Simulation summary

compound	case	theory	remark	E(TS) − E(adsorbed state) [eV]	ΔE$_{TS}$ (relative to the separated reactants) [eV]	overall barrier height, max(E$_{j}$ − E$_{i}$) for state j after state i [eV]
mono-Br-terminated Si(100)-(2×1) (one Br bonded to each dimer atom)	etch step (*Si)2(*SiBr)SiBr + Br2(g) → (*Si)2SiBr2 + *SiBr2 (Br2 breaking the Si-Si dimer bond), 1.18 nm² supercell	HSE06-D3(BJ)//r2SCAN+rVV10	r2SCAN+rVV10 missed its lab check on barriers; a lower path may exist	1.01	0.73	1.01